Calculated properties

compound; space group; system; method; remark; result
TiO2-II; Pbcn; Rh substituting for Ti, 1 in 8; PBEsol; -; calculated energy gap between occupied and unoccupied states 0.036 eV
VSiC2; P3m1; neutral missing C atom (Va_C) (site 1 of 6), 48-atom supercell; r2SCAN+D3(BJ); -; average DOS within approximately ±0.4 eV of the Fermi level 0.367 states/eV per atom
TiTaMoRh; F-43m; -; HSE06; doubtful: it includes the strain energy of another functional's geometry; E_f -0.59 eV/atom
Sn2PtS5Se; -; neutral Sn vacancy (next to 6 S) in a sheet, 27-atom cell; LDA; doubtful; ionization potential 5.54 eV
PbS2; Pnnm; (100)-oriented surface, t_film = 10.8 Å; GW (G₀W₀@r2SCAN); -; calculated E_g (direct) 1.606 eV
TaIrO4; C2/m; -; r2SCAN; doubtful; harmonic average of the effective mass of holes over crystal directions 0.653 m_0
MgLaAgIn; F-43m; -; r2SCAN+SOC; -; E_f -0.41 eV/atom
Rb5AuO2Te; P4/mmm; -; HSE06; -; calculated band-gap energy 2.32 eV
CuBO2; I-42d; (110)-oriented surface, t_film = 12.2 Å; PBEsol; -; electron affinity (EA) 3.80 eV
K2BaMnV2O8; P-3m1; neutral O vacancy (2-fold site), 28-atom cell, from the pure elements; r2SCAN; -; formation energy 5.43 eV
Ca2PdCuP2; Amm2; -; PBEsol; -; calculated band-gap energy 0.00 eV
Ni5Al; P-62m; Hg substituting for Al, 1 in 6; OFR2; -; "average DOS within approximately ±0.4 eV of the Fermi level 1.345 states/eV per atom; spin polarization P close to the Fermi level -31.90 %; net magnetic moment of the simulation cell (spin only) 7.895 μB; maximum local spin moment 0.319 μB"
Au6Ag5Cu; Immm; neutral Cu on the Ag site (Cu_Ag) (site 1 of 3), 36-atom host supercell, chemical potentials taken from the elemental phases; r2SCAN; -; formation energy 0.28 eV
MnP-type IrSi; Pnma; (010) surface, 8.1 Å film; HSE06; -; average DOS within approximately ±0.2 eV of the Fermi level 0.317 states/eV per atom
Cr4InAlC2; P-6m2; -; HSE06; doubtful: a missing or small moment may come from starting with too little spin, or none; average DOS within approximately ±0.4 eV of the Fermi level 0.372 states/eV per atom
La2ZrO5; Cmcm; -; PBEsol; -; "calculated largest energy gap near the Fermi level 3.636 eV; calculated energy gap between occupied and unoccupied states 3.636 eV"
Au4Cu; I4/mmm; neutral Au vacancy (next to 12 Au), 25-atom cell; PBEsol; -; average DOS within approximately ±0.4 eV of the Fermi level 0.268 states/eV per atom
BeZnS2; Pmc21; -; r2SCAN; -; volume per atom 16.9 Å^3/atom
MgLa2; Cmcm; (001)-oriented surface, t_film = 8.6 Å; PBEsol+D3(BJ); doubtful: the cells may differ in a second way, such as a distortion that only some of them made, so their differences needn't come from the stated change; vacuum work function 3.13 eV
CaMgSn2P4O16; C2/m; -; PBEsol+D3(BJ); doubtful: it includes the strain energy of another functional's geometry; ΔE_mix vs. C2/m CaSnP2O8 and C2/m MgSnP2O8 18.21 meV/atom
Ni2AuCu; P4mm; (110) surface, 7.7 Å film; WC; -; vacuum work function 4.81 eV
Cs2SbOF5; I4mm; Rb atom occupying a Cs lattice site (Rb_Cs), 1 out of 8; HSE06; -; "calculated largest energy gap near the Fermi level 5.138 eV; calculated energy gap between occupied and unoccupied states 5.138 eV"
Cd5S3SeTe; Imm2; -; PBEsol; -; E_f -0.56 eV/atom
AuSnAs; -; (11-20)-oriented film, thickness: approx. 8 Å, indexing: ordered cell; r2SCAN; -; vacuum work function 4.65 eV
VW4Si3; I4/mcm; (101)-oriented surface, t_film = 6.4 Å; PBEsol; -; surface formation energy 2.70 J/m2
Ge3Si4; I-4m2; neutral missing Ge atom (V_Ge) (site 4 of 4), Ge-rich environment, 28 atoms per supercell; BEEF-vdW; doubtful: it includes the strain energy of another functional's geometry; formation energy 2.98 eV
LiYbPb; -; (11-20) film, about 10 Å thick, with Au for the outermost Li; HSE06; -; calculated band-gap energy 0.00 eV
In3Te; P4/mmm; -; r2SCAN+SOC; -; Fermi-surface average of v_F 9.329 10⁵ m/s
PdSnSe2; R-3m; (11-20) surface, 3.9 Å film; rVV10; -; average DOS within approximately ±0.2 eV of the Fermi level 0.482 states/eV per atom
Ba2Pt2Al; R-3m; -; OFR2; -; average DOS within approximately ±0.2 eV of the Fermi level 0.703 states/eV per atom
Zr2B; R3m; (11-20)-oriented surface, t_film = 6.3 Å; PET-OMAD-S (machine-learned potential); doubtful: the cells may differ in a second way, such as a distortion that only some of them made, so their differences needn't come from the stated change; surface formation energy 2.06 J/m2
Co2ZnGe; P4/mmm; (110) surface, 6.0 Å film; r2SCAN; -; average DOS within approximately ±0.2 eV of the Fermi level 0.860 states/eV per atom